{"formula": "[Ta(C₂H₂O₃)(OH)₄]⁻(aq)", "case": "distorted octahedral, singlet, ligand bound by 1 alcohol O and 1 carboxyl O; ligand, in any protonation state: glycolate", "xc": "ωB97M-V/SMD//B3LYP-D4 with no outer waters", "intrinsic atomic orbital charge on Ta [e]": 1.97, "intrinsic atomic orbital charge on the glycolate ligand [e]": -1.14, "mean intrinsic atomic orbital charge per hydroxide ligand [e]": -0.46, "intrinsic atomic orbital charge on the most positive H [e]": 0.406}
{"formula": "aqueous [TaO(C5H7O2)2(OH)]", "case": "distorted octahedral, singlet, ligand bound by 4 carbonyl O; ligand, in any protonation state: acetylacetonate", "xc": "ωB97M-V/SMD//B3LYP-D4 with no outer waters", "intrinsic atomic orbital charge on Ta [e]": 1.89, "mean intrinsic atomic orbital charge per acetylacetonate ligand [e]": -0.34, "intrinsic atomic orbital charge on the oxo ligand [e]": -0.80, "intrinsic atomic orbital charge on the hydroxide ligand [e]": -0.41, "intrinsic atomic orbital charge on the most positive H [e]": 0.408}